Computed values

a (111) superlattice composed of the perovskites CaTiO3 and CaZrO3 (2 and 2 cation planes in turn, stress-free, space group Pc, pseudocubic axes a ≤ b ≤ c) was studied in PBEsol on r2SCAN+rVV10 geometries (remark: not checked against measurements), where its mean Born effective charge Z*aa of Zr equals 6.11 e, its mean Born effective charge Z*bb of Zr equals 6.21 e, its Born effective charge along c averaged over all Zr ions equals 6.21 e, its mean Born effective charge Z*aa of O equals -2.89 e, its mean Born effective charge Z*bb of O equals -2.92 e and its Born effective charge along c averaged over all O ions equals -2.92 e.